DFT results

Within r2SCAN meta-GGA, La4O4Se2S in Amm2, orthorhombic (600 K) is found to have a median free path (heat carriers) of 6.0 nm, a median speed (heat carriers) of 2.2 km/s and a median lifetime (heat carriers) of 3.3 ps.
La2MnO6 in C2/c, monoclinic (600 K) was studied in r²SCAN+U, where its median free path (heat carriers) equals 9.6 nm, its median speed (heat carriers) equals 2.5 km/s and its median lifetime (heat carriers) equals 3.1 ps.
Sc4Te5Se in C2/m (at 300 K) was studied in r²SCAN+rVV10, where its median free path (heat carriers) equals 27 nm, its median speed (heat carriers) equals 1.7 km/s and its median lifetime (heat carriers) equals 16 ps.
Within r2SCAN meta-GGA, K2NiP2 in Cmcm, orthorhombic (300 K) is found to have a median free path (heat carriers) of 12 nm, a median speed (heat carriers) of 2.3 km/s and a median lifetime (heat carriers) of 5.1 ps.
Within r2SCAN meta-GGA, alpha-dibismuth trimolybdenum dodecaoxide (300 K) is found to have a median free path (heat carriers) of 6.3 nm, a median speed (heat carriers) of 1.8 km/s and a median lifetime (heat carriers) of 2.8 ps.
Within r2SCAN meta-GGA, Ca2(PO4)Cl in Pbcm, orthorhombic (300 K) is found to have a median free path (heat carriers) of 8.9 nm, a median speed (heat carriers) of 2.8 km/s and a median lifetime (heat carriers) of 3.1 ps.
NiSiTe in Pca21 (at 600 K) was studied in r2SCAN meta-GGA, where its median free path (heat carriers) equals 30 nm, its median speed (heat carriers) equals 2.8 km/s and its median lifetime (heat carriers) equals 9.3 ps.
Co2(AsO4)Cl in P2_1/m, monoclinic (300 K) was studied in r²SCAN+U, where its median free path (heat carriers) equals 38 nm, its median speed (heat carriers) equals 2.7 km/s and its median lifetime (heat carriers) equals 10 ps.
Within r2SCAN meta-GGA, rubidium lanthanum tungstate in C2/m, monoclinic (600 K) is found to have a median free path (heat carriers) of 8.5 nm, a median speed (heat carriers) of 2.1 km/s and a median lifetime (heat carriers) of 4.0 ps.
Within r²SCAN+rVV10, BiSbTe2S in R3m, rhombohedral (300 K) is found to have a median free path (heat carriers) of 22 nm, a median speed (heat carriers) of 1.5 km/s and a median lifetime (heat carriers) of 15 ps.
Within r2SCAN meta-GGA, SrCuAs in P6_3/mmc, hexagonal (600 K) is found to have a median free path (heat carriers) of 12 nm, a median speed (heat carriers) of 2.4 km/s and a median lifetime (heat carriers) of 4.7 ps.
copper oxyselenite in P2_1/c, monoclinic (600 K) was studied in r2SCAN meta-GGA, where its median free path (heat carriers) equals 17 nm, its median speed (heat carriers) equals 2.2 km/s and its median lifetime (heat carriers) equals 7.0 ps.
MgHgS2 in I-42d, tetragonal (300 K) was studied in r2SCAN meta-GGA, where its median free path (heat carriers) equals 14 nm, its median speed (heat carriers) equals 1.6 km/s and its median lifetime (heat carriers) equals 9.4 ps.
orthorhombic vanadium(III) phosphate in Cmcm, orthorhombic (600 K) was studied in r²SCAN+U, where its median free path (heat carriers) equals 18 nm, its median speed (heat carriers) equals 4.0 km/s and its median lifetime (heat carriers) equals 4.3 ps.
Rb3BiO3 in P2_13, cubic (300 K) was studied in r2SCAN meta-GGA, where its median free path (heat carriers) equals 17 nm, its median speed (heat carriers) equals 1.3 km/s and its median lifetime (heat carriers) equals 9.9 ps.
Within r2SCAN meta-GGA, SmEr3S6 in P2_1/m, monoclinic (300 K) is found to have a median free path (heat carriers) of 37 nm, a median speed (heat carriers) of 2.2 km/s and a median lifetime (heat carriers) of 17 ps.